Computed values

[G0W0@r²SCAN, with spin-orbit coupling where it matters, averaged at 300 K, over all directions] In2Zn5Te8 [I-4m2], start: r²SCAN, carriers: electrons: mean electron mass by G0W0 = 0.19 mₑ